With DFT-r2SCAN, we obtain for Zr substituting for In in Ni3In (P63/mmc) (1 in 6) a lattice constant a of 5.290 Å, a lattice constant c of 4.186 Å, a mean distance from the doped site to its 12 nearest neighbours of 2.652 Å and a change in volume per atom of 0.146 %.
With BLYP+D3, we obtain for Cd2Hg4Se5S (No. 1) (remark: doubtful: it includes the strain energy of another functional's geometry) a formation energy of -0.47 eV/atom.
With DFT-PBEsol, we obtain for the (010) surface of SrSb2 (P21/m) (6.5 Å film) a work function of 3.37 eV.
Calculations on Sr4SbTe2Cl (No. 139) with SevenNet-0 (machine-learned potential) yield a bulk modulus of 36 GPa.
Calculations on the (010) surface of LaPbO2Cl (P21/m) (8.2 Å film) with HSE12 yield a calculated smallest direct gap of 4.386 eV.
With SevenNet-0 (machine-learned potential), we obtain for TaW7 (No. 200) a bulk modulus of 306 GPa.
Calculations on Zr substituting for Nb (site 1 of 2) in Nb3W5Mo8 (Cmmm) (11.1% Zr) with DFT-PBEsol yield a density of states within about 0.4 eV of the Fermi level of 0.539 states/eV per atom.
Calculations on the point defect Cd_Zn (site 2 of 2) in Zn3Sn2O7 (No. 36) (1 in 12) with DSH yield a calculated widest gap near the Fermi level of 3.979 eV and a calculated gap between filled and empty levels of 3.979 eV.